PBEsol run on strontium aluminum niobate in #225, under biaxial strain of +3% in the (001) plane finished: m_e* = 0.92 m0
r2SCAN run on lanthanum disilicate in #12 finished: m_e* = 0.67 m0